Computed values

SrPdZn (Pnma) by r²SCAN => Sr 4d partial density of states at the Fermi level per eV per Sr atom 0.44, Pd 4d partial density of states at the Fermi level per eV per Pd atom 0.12, Zn 3d partial density of states at the Fermi level per eV per Zn atom 0.005
K4AgCu3F12 (Im-3m) by r²SCAN => energy above the convex hull 4 meV/atom, cohesive energy of the solid 3.74 eV per atom, crystal density 4.08 g cm⁻³